Simulation summary

formula	space group	functional	heat of formation [eV/atom]	experiment
Ti₂Lu₂La₃KO₁₂	Pn3̄, no. 201	PBE0	-3.39	-
Mn₅Cd₄Te₉	I4̄m2, no. 119	r²SCAN+rVV10	-0.53	-
Nb₂TiB	Pmmn, no. 59	DFT-r2SCAN	-0.41	-
CuTaSi	P6̄2m, no. 189	DFT-r2SCAN	-0.30	-
GaMg₁₂P₃N₄	P4/mmm, no. 123	DFT-r2SCAN	-0.75	-
GaCs₃S₃	C2/m, no. 12	DFT-r2SCAN	-1.33	-
AlZnAsTe	R3m, no. 160	r²SCAN+rVV10	-0.52	-
PrNa₂AsSeS₃	P2₁, no. 4	r²SCAN+rVV10	-1.33	-
Li3MgHf8Zr4N16	P4/mmm	DFT-r2SCAN	-1.80	-
NbTiMgLiO₆	R3, no. 146	r²SCANh	-3.04	-
SrTiPd2Sb2	I-42d	DFT-r2SCAN	-0.76	-
IrOs2Te6	Pnma	DFT-r2SCAN	-0.19	-
NiB₄O₇	Ama2, no. 40	r²SCAN+U	-2.41	-
Ir₂SrO₇	Imma, no. 74	DFT-r2SCAN	-1.20	-
MnIr2Se4	P2/m	DFT-r2SCAN	-0.35	-
Ni₃Sc₃Si	Cmcm, no. 63	DFT-r2SCAN	-0.61	-
CaCo5O10	Cc	r²SCAN+U	-1.31	-
Ga₂NiLa	C2/m, no. 12	DFT-r2SCAN	-0.67	-
WAg₄O₅	I4̄, no. 82	r²SCAN+U	-0.96	-
SnScLi	F4̄3m, no. 216	DFT-HSE06	-0.43	-
Sc₇O₂N₅	C2/m, no. 12	DFT-r2SCAN	-2.55	-
AlCrVGe	F4̄3m, no. 216	DFT-r2SCAN	-0.12	-
TaS	P6̄m2, no. 187	DFT-r2SCAN	-0.79	-
TiCu₂Te₃	C222, no. 21	r²SCAN+rVV10	-0.42	-
RuZrHfTe	P4/nmm, no. 129	DFT-r2SCAN	-0.40	-
VO₂H	R3m, no. 160	r²SCAN+rVV10	-2.07	-
Mn₂Zn₂GeO₈	C2/m, no. 12	DFT-r2SCAN	-1.86	-
SrCaN	R3m	DFT-r2SCAN	-0.77	-
RbCdInSe3	C2/c	r²SCAN+rVV10	-0.99	-
Th₃N₄	I4̄3d, no. 220	r²SCAN+rVV10	-1.80	Th3N4 (R-3m): formation enthalpy -309 kcal/mol (298 K)
Y₂TeO₆	P321, no. 150	DFT-r2SCAN	-2.78	-
MoCuBa₂O₆	Cmc2₁, no. 36	r²SCAN+U	-2.36	-